Calculated properties

1. LaY$_4$Al$_2$ (R-3m): WC density of states within about 0.2 eV of the Fermi level 0.883 states/eV per atom
2. YSc$_2$Al (P4mm), (110) slab, t$_{film}$ = 9.4 Å: DFT-LDA density of states within about 0.2 eV of the Fermi level 1.298 states/eV per atom
3. MnS$_5$F (P1), isolated sheet, 2-layer: rVV10 density of states within about 0.2 eV of the Fermi level 0.303 states/eV per atom, spin polarisation near the Fermi level 17.66 %, largest spin moment on one atom 3.453 μB
4. Ca$_6$Pt$_5$Ag (Cmmm), (010) slab, t$_{film}$ = 7.3 Å: DFT (PBEsol) (remark: doubtful: the k-mesh, or the interpolation on it, may be too coarse) density of states within about 0.2 eV of the Fermi level 0.275 states/eV per atom
5. HfTi$_4$C$_2$N$_3$ (I4mm), (110) slab, t$_{film}$ = 8.6 Å: hybrid DFT (HSE06) density of states within about 0.2 eV of the Fermi level 0.235 states/eV per atom
6. Co$_4$Ni (Immm), (001) slab, t$_{film}$ = 18.3 Å: DFT (r2SCAN) density of states within about 0.2 eV of the Fermi level 0.906 states/eV per atom, spin polarisation near the Fermi level -69.64 %, largest spin moment on one atom 1.964 μB
7. CrTi$_2$MoN$_4$ (P3m1), (11-20) slab, t$_{film}$ = 7.0 Å: hybrid DFT (HSE06) (remark: doubtful: the average over energy may be far from the value at the Fermi level itself, and can even change the other way) density of states within about 0.2 eV of the Fermi level 0.322 states/eV per atom
8. Ti$_2$TaW$_2$Mo$_4$ (C2/m), (001) slab, t$_{film}$ = 6.7 Å: r2SCAN+SOC density of states within about 0.2 eV of the Fermi level 1.043 states/eV per atom
9. TaAl (P6$_3$/mmc), (11-20) slab, t$_{film}$ = 8.7 Å: TM (remark: doubtful) density of states within about 0.2 eV of the Fermi level 0.699 states/eV per atom
10. LaRuZn, (10-10) film, about 12 Å thick (on the ordered crystal's own axes), with Nd for the outermost La: DFT (PBEsol) density of states within about 0.2 eV of the Fermi level 0.981 states/eV per atom, spin polarisation near the Fermi level 44.38 %, largest spin moment on one atom 2.993 μB
11. Hf2AsP (R3m), (11-20) surface, 5.5 Å film: mBEEF density of states within about 0.2 eV of the Fermi level 0.423 states/eV per atom
12. Hf2NiC (Cmcm): DFT-LDA density of states within about 0.2 eV of the Fermi level 0.440 states/eV per atom
13. Zr$_4$AlAs (P4/mcc), (101) slab, t$_{film}$ = 8.4 Å: HISS density of states within about 0.2 eV of the Fermi level 0.550 states/eV per atom
14. Rh$_2$Pt (I4/mmm), (110) slab, t$_{film}$ = 9.5 Å: rev-vdW-DF2 density of states within about 0.2 eV of the Fermi level 1.777 states/eV per atom
15. SrAg$_2$GaSi (I4mm), (100) slab, t$_{film}$ = 6.7 Å: DFT (r2SCAN) density of states within about 0.2 eV of the Fermi level 0.526 states/eV per atom
16. AuCu$_2$ (I4$_1$/amd), (001) slab, t$_{film}$ = 5.7 Å: DFT (r2SCAN) density of states within about 0.2 eV of the Fermi level 0.328 states/eV per atom